First-principles data

Formula; Symmetry; Case; Functional; Relative weight of the four-phonon channel in the scattering of phonons that carry heat, from MLIP-based Boltzmann transport at room temperature [%]; Phonon mean free path at which the normalized cumulative κL reaches 0.5 (BTE with an MLFF, T = 300 K) [nm]; MLIP lattice thermal conductivity in the a direction at room temperature from the phonon BTE [W m⁻¹ K⁻¹]; MLIP-based phonon thermal conductivity in the b direction at room temperature from Boltzmann transport theory [W m⁻¹ K⁻¹]; κph ∥ c (300 K, BTE, ML potential) [W m⁻¹ K⁻¹]
Cu₂Ga₂SeTe₃; C2, monoclinic; temperature: 300; Boltzmann equation in PET-MAD, on a structure that the potential relaxed and DFT didn't; 14.9; 145.5; 9.76; 9.05; 9.01